First-principles data

LDA gives MnPd4 (P-1) (+1% uniaxial strain along [010]) a magnetic moment of 0.00 μB per atom.

r2SCAN+D3(BJ) predicts that PNO2F6 (C2/m) (-1% biaxial strain in the (001) plane) (remark: doubtful) has a hole mass (harmonic mean over directions) of 8.838 m_e.

HSE06+D3 gives ordered Ga0.5Al0.5Se (P-6m2) a calculated band gap of 1.94 eV.

PBEsol predicts that RuNiCu (Imm2) has a volume of 11.8 Å³ per atom.

PBEsol gives ordered GaP0.75Sb0.25 (I-42m) an onset of strong absorption (10 per μm) of 1.983 eV, a reflectance at 589 nm of 41.90 %, a refractive index at 589 nm of 4.551, an extinction coefficient at 589 nm of 0.718, a refractive index at 193 nm of 1.068 and an extinction coefficient at 193 nm of 2.707.

HSE06 gives Ca2MnS3 (P-3m1) (on the lattice of Ca2MgS3) a calculated band gap of 2.37 eV.

PBEsol gives Ni2Mo2Si3Ge (P4mm) a formation energy of -0.22 eV per atom.

vdW-DF2 predicts that Sc3TiC2 (P63/mmc) (at 6 GPa) has a density of states within about 0.4 eV of the Fermi level of 1.193 states/eV per atom and a largest spin moment on one atom of 0.000 μB.

SevenNet-l3i5 (machine-learned potential) gives HfNi6Zn (P-6m2) a formation energy of -0.33 eV per atom.

PBEsol gives MgMo5Se8 (F-43m) a density of 6.378 g/cm³, a mean distance to the nearest neighbour of 2.439 Å, a lattice constant a of 10.58 Å and a mean distance from the Mo site to its first shell of neighbours of 2.552 Å.

r2SCAN predicts that NbIrPb (F-43m) has a formation energy of -0.29 eV per atom.

MGGAC predicts that Sr2NaO2I (R-3m) (on the lattice of Sr2AgO2I) has a calculated smallest direct gap of 2.339 eV.